{"compound": "Cd3Al", "space_group": "P4/mmm", "method": "SCAN", "remark": "doubtful", "mean Fermi velocity [10⁵ m/s]": 13.08}
{"compound": "manganese telluride", "space_group": "P63/mmc, hexagonal", "system": "at 2 GPa", "method": "vdW-DF", "mean Fermi velocity [10⁵ m/s]": 3.175, "largest spin moment on one atom [μB]": 3.871, "lab value": "MnTe (NiAs type, P63/mmc) at ambient pressure: ordered moment 5 μB (for Mn)"}